[scalar-relativistic ωB97M-V] isolated neutral Sc–Cu diatomic system, lowest state found, E(AB) − E(A) − E(B) (remark: not checked against measurements): E_int at R = 1.8 Å = 1.461 eV, E_int at R = 2 Å = -0.078 eV, E_int at R = 2.2 Å = -0.879 eV
[scalar-relativistic LDA] isolated neutral Ca–Cu diatomic system, lowest state found, E(AB) − E(A) − E(B) (remark: not checked against measurements): E_int at R = 0.5 Å = 1074.2 eV, E_int at R = 0.6 Å = 558.5 eV, E_int at R = 0.7 Å = 307.9 eV, E_int at R = 0.8 Å = 181.5 eV, E_int at R = 0.9 Å = 112.1 eV, E_int at R = 1 Å = 70.44 eV
[scalar-relativistic LDA] isolated neutral He–Sn diatomic system, lowest state found, E(AB) − E(A) − E(B) (remark: not checked against measurements): E_int at R = 0.8 Å = 54.35 eV, E_int at R = 0.9 Å = 34.48 eV, E_int at R = 1 Å = 21.88 eV, E_int at R = 1.1 Å = 13.92 eV, E_int at R = 1.2 Å = 8.880 eV, E_int at R = 1.3 Å = 5.682 eV
[scalar-relativistic MP2] isolated neutral Br–La diatomic system, lowest state found, E(AB) − E(A) − E(B) (remark: not checked against measurements): E_int at R = 1.8 Å = 8.452 eV, E_int at R = 2 Å = 0.898 eV, E_int at R = 2.2 Å = -2.712 eV, E_int at R = 2.4 Å = -4.264 eV